{"compound": "CrVSe2Te2", "space_group": "P-6m2", "system": "+1.5% biaxial strain in the (0001) plane", "method": "DFT (PBE)", "net magnetization [μB/atom]": 0.49}
{"compound": "GdPt2Si2", "space_group": "I4/mmm", "method": "r2SCAN+D3(BJ)-ATM", "net magnetization [μB/atom]": 1.44}